Calculated properties

HSE06 gives Ba2AlTaO6 (Fm-3m, #225) a volumetric mass density of 7.630 g/cm3, a mean NN distance of 2.146 Å, a unit cell dimension a of 7.956 Å and an average nearest-neighbor distance at the 6-coordinate Al site of 1.976 Å.